HSE06-D3(BJ)//r2SCAN+rVV10 gives the reaction N-AlMe(OiPr)* + N → N-AlMe(OCMe2)* + NH (hydrogen abstraction by a radical; following N-H* + AlMe2(OiPr) → N-AlMe(OiPr)* + CH4; the grafted Al is bonded to one N and one NH2 of the surface) on AlN(10-10), with one NH2 on each top Al and one H on each top N (0.93 nm² cell) a vacuum-aligned lowest empty level of the slab after reaction and purge of any gaseous product of -1.16 eV. HSE06-D3(BJ)//r2SCAN+rVV10 predicts that the reaction O-H* + InMe3 → O-InMe2* + CH4 (first ligand exchange) on hydroxylated MgO(111), with 13.1 bridging OH per nm² (0.91 nm² cell) has a vacuum-aligned lowest empty level of the slab after reaction and purge of any gaseous product of -1.81 eV. r2SCAN+rVV10 predicts that the etch step (*Si)3Si• + CH2F2(g) → (*Si)3SiF + CH2F(g) (the dangling bond taking F from CH2F2) on H-covered Si(111) with one adatom bound to each topmost Si (1.15 nm² surface cell) (remark: its k-points omit Γ, so the gap may be too wide) has a lowest unoccupied eigenvalue of the reacted slab, referenced to the vacuum level, with no gas-phase products present of -3.83 eV. HSE06-D3(BJ)//r2SCAN+rVV10 predicts that the etch step (*O)SiF3 + CHF3(g) → *OCHF2 + SiF4(g) (CHF3 breaking the last Si-O back bond; once the site has reacted with 2 HF) on (101) face of low cristobalite (SiO2) bearing 4.9 F atoms per nm² (1.63 nm² surface cell) has a lowest unoccupied eigenvalue of the reacted slab, referenced to the vacuum level, with no gas-phase products present of -1.79 eV. HSE06-D3(BJ)//r2SCAN+rVV10 gives the reaction CH3* + H* → CH4(g) (recombinative desorption) at two neighbouring top atoms (Si-CH3 and Si-H) on otherwise hydrogen-covered (0001) face of 4H-SiC (0.98 nm² supercell) (remark: its k-points omit Γ, so the gap may be too wide) a vacuum-aligned lowest empty level of the slab after reaction and purge of any gaseous product of -3.42 eV. HSE06-D3(BJ)//r2SCAN+rVV10 gives the etch step *Ga + *OH + HF(g) + H2O(g) → *Ga-F + H2O(g) + H2O(g) (HF turning OH into H2O, with H2O as the proton's relay) on GaN(10-10) surface with one OH on every surface Ga atom and one H on every surface N atom (0.99 nm² surface cell) a lowest unoccupied eigenvalue of the reacted slab, referenced to the vacuum level, with no gas-phase products present of -3.57 eV. r2SCAN+rVV10 gives the etch step (*Ge)2GeF2 + HF(g) + H2O(g) → (*Ge)GeF3 + *GeH + H2O(g) (HF breaking the Ge-Ge back bond, with H2O as the proton's relay; once the site has reacted with 1 HF) on (2×1) Ge(100) with one hydrogen atom chemisorbed on each atom of the surface dimers (1.28 nm² surface cell) (remark: its k-points omit Γ, so the gap may be too wide) a lowest unoccupied eigenvalue of the reacted slab, referenced to the vacuum level, with no gas-phase products present of -3.99 eV. r2SCAN+rVV10 gives the etch step (*N)2(*NH)SiCl + HF(g) + HF(g) → (*N)2(*NH)SiF + HCl(g) + HF(g) (HF replacing Cl, with a second HF as the proton's relay) on β-Si3N4(0001) (Cl: 6.0 nm⁻², NH: 6.0 nm⁻²) (1.50 nm² surface cell) (remark: one edge is a state of the slab's back) a lowest unoccupied eigenvalue of the reacted slab, referenced to the vacuum level, with no gas-phase products present of -1.82 eV. HSE06-D3(BJ)//r2SCAN+rVV10 predicts that the reaction F* + H* → HF(g) (recombinative desorption) at two bonded surface atoms (Si-F and Ge-H) on otherwise saturated H/Si(110) surface (1.25 nm² supercell) (remark: its k-points omit Γ, so the gap may be too wide) has a vacuum-aligned lowest empty level of the slab after reaction and purge of any gaseous product of -3.92 eV.